DFT results

crystal	theory	remark	W interstitial(cy) migration barrier along [4-510] [eV]
W diffusion along the Σ7 (21-30)[0001] symmetric tilt grain boundary in hcp Ru	RPBE	the same calculation in r2SCAN missed its lab check; may depend on the cell's width	3.80